{"formula": "MoF6 adsorbed on Si0.5Ge0.5(100)-(2×1), with one H on each dimer atom", "case": "coverage 0.82 per nm², intact", "xc": "r²SCAN+rVV10", "remark": "the gap nearly closes, so it's sensitive to the cell and method; one random arrangement of the alloy; at best metastable, as a reacted form is lower in r2SCAN+rVV10", "smallest interatomic distance between non-bonded adsorbate F and surface Ge atoms [Å]": 3.10, "largest adsorption-induced change in Mo-F bond length [Å]": 0.060}